{"compound": "BiCd2As3Cl4", "space_group": "Pm", "method": "r²SCAN+D4", "density-of-states mass of the electrons [mₑ]": 0.16, "electrons' least distance to the next band, among the states near their edge [eV]": 0.54, "electron mass in the lightest direction [mₑ]": 0.12, "electron mass in the heaviest direction [mₑ]": 0.31, "electrons' distance to the next band at their edge [eV]": 0.64, "density-of-states mass of the holes [mₑ]": 0.95}
{"compound": "K2AgAsCl6", "space_group": "I4/m", "method": "r²SCAN+rVV10", "density-of-states mass of the electrons [mₑ]": 1.35, "electron mass in the lightest direction [mₑ]": 0.47, "electron mass in the heaviest direction [mₑ]": 0.58, "electrons' distance to the next band at their edge [eV]": 1.71, "density-of-states mass of the holes [mₑ]": 1.10, "hole mass in the lightest direction [mₑ]": 0.43}
{"compound": "tetragonal GaInCdTe4", "space_group": "I-4, no. 82", "method": "r²SCAN+rVV10", "density-of-states mass of the electrons [mₑ]": 0.14, "electron mass in the lightest direction [mₑ]": 0.14, "electron mass in the heaviest direction [mₑ]": 0.17, "electrons' distance to the next band at their edge [eV]": 1.25, "density-of-states mass of the holes [mₑ]": 1.29, "hole mass in the lightest direction [mₑ]": 0.42}
{"compound": "hexagonal GaSr3N3", "space_group": "P63/m, no. 176", "method": "r²SCAN+rVV10", "density-of-states mass of the electrons [mₑ]": 0.25, "electron mass in the lightest direction [mₑ]": 0.20, "electron mass in the heaviest direction [mₑ]": 0.43, "electrons' distance to the next band at their edge [eV]": 1.47, "density-of-states mass of the holes [mₑ]": 5.33, "hole mass in the lightest direction [mₑ]": 0.65}